Cs2Mo3O10 in C2/c; r2SCAN meta-GGA; density: 4.05 g/cc; signed distance to the hull of all other phases (positive above): -8 meV per atom; cohesive energy: 5.33 eV/atom